DD-PBE0 on HSE06 geometries gives C on O's site next to Ga on Al's site in alpha-Al2O3 (R-3c) (charge +1, spin 1/2, about C1 symmetry, nucleus: O with 3 Al at 1.81 to 1.98 Å and 1 Ga at 2.08 Å, 2.56 Å from the atom with the most spin) (remark: this charge is never the stable one) a ¹⁷O A_iso of -20.7 MHz, an axial component of the ¹⁷O hyperfine tensor, (A∥ − A_iso)/2 of -10.0 MHz, a ¹⁷O quadrupole coupling constant of 2.61 MHz and a Voronoi spin population of the atom of 0.056 electrons.
DD-PBE0 on HSE06 geometries gives Hf on Si's site next to N on O's site in alpha-quartz SiO2 (P3221) (charge +1, spin 1, about C1 symmetry, nucleus: O with 2 Si at 1.60 to 1.62 Å, 2.62 Å from the atom with the most spin) a ¹⁷O A_iso of -9.17 MHz, an axial component of the ¹⁷O hyperfine tensor, (A∥ − A_iso)/2 of -2.15 MHz, a ¹⁷O quadrupole coupling constant of -5.24 MHz and a Voronoi spin population of the atom of 0.027 electrons.
r²SCAN on HSE06 geometries predicts that the complex formed by a vacant O site and substitutional Y on the Hf site in hafnium oxide (Pca2₁) (charge +2, spin 1/2, on the O site with 3 Hf at a mean 2.10 Å, about C1 symmetry, nucleus: O with 3 Hf at 2.05 to 2.33 Å and 1 O at 2.30 Å, 2.3 Å from the atom with the most spin) (remark: the electron may be partly the host's own; in a test radical the isotropic part was over 25% off the all-electron value) has a ¹⁷O A_iso of -60.7 MHz and an axial component of the ¹⁷O hyperfine tensor, (A∥ − A_iso)/2 of -58.5 MHz.
HSE06 gives the complex formed by the O self-interstitial and substitutional Ga on the In site in bixbyite indium oxide (Ia3̄) (charge +1, spin 1/2, on the In site with 6 O at a mean 2.19 Å, about C1 symmetry, nucleus: O with 1 O at 1.32 Å and 2 In at 2.23 Å, 1.32 Å from the atom with the most spin) a ¹⁷O A_iso of -33.8 MHz, an axial component of the ¹⁷O hyperfine tensor, (A∥ − A_iso)/2 of -65.6 MHz, a ¹⁷O quadrupole coupling constant of -14.4 MHz, an asymmetry parameter η of 0.75, a Voronoi spin population of the atom of 0.362 electrons and a PAW-sphere s spin population of the atom of 0.006 electrons.
DD-PBE0 on HSE06 geometries gives C on O's site next to Si on Zr's site in monoclinic ZrO2 (P21/c) (charge -1, spin 1/2, on the O site with 4 Zr at a mean 2.21 Å, about C1 symmetry, nucleus: O with 3 Zr at 2.04 to 2.17 Å, 3.12 Å from the atom with the most spin) (remark: this charge is never the stable one) a ¹⁷O A_iso of -6.45 MHz, an axial component of the ¹⁷O hyperfine tensor, (A∥ − A_iso)/2 of -3.10 MHz, a ¹⁷O quadrupole coupling constant of -0.78 MHz and a Voronoi spin population of the atom of 0.024 electrons.
DD-PBE0 on HSE06 geometries predicts that La on Hf's site next to Si on Hf's site in HfSiO4 (I41/amd) (charge -2, spin 1/2, about C1 symmetry, nucleus: O with 1 Si at 1.60 Å and 1 Hf at 2.10 Å, 2.6 Å from the atom with the most spin) has a ¹⁷O A_iso of -57.9 MHz, an axial component of the ¹⁷O hyperfine tensor, (A∥ − A_iso)/2 of -4.60 MHz, a ¹⁷O quadrupole coupling constant of -2.67 MHz and a Voronoi spin population of the atom of 0.045 electrons.
DD-PBE0 on HSE06 geometries gives the complex formed by a vacant O site and substitutional N on the O site in cubic yttrium oxide (charge +2, spin 1/2, about C1 symmetry, nucleus: O with 4 Y at 2.24 to 2.34 Å, 2.89 Å from the atom with the most spin) a ¹⁷O A_iso of -6.31 MHz, an axial component of the ¹⁷O hyperfine tensor, (A∥ − A_iso)/2 of -5.29 MHz, a ¹⁷O quadrupole coupling constant of 0.79 MHz and a Voronoi spin population of the atom of 0.030 electrons.
DD-PBE0 on HSE06 geometries gives the complex formed by interstitial H and substitutional F on the O site in zircon (ZrSiO₄) (charge +1, spin 1/2, about C1 symmetry, nucleus: O with 1 Si at 1.61 Å and 2 Zr at 2.20 to 2.23 Å, 2.2 Å from the atom with the most spin) (remark: this charge is never the stable one) a ¹⁷O A_iso of 2.43 MHz, an axial component of the ¹⁷O hyperfine tensor, (A∥ − A_iso)/2 of -2.79 MHz and a Voronoi spin population of the atom of 0.047 electrons.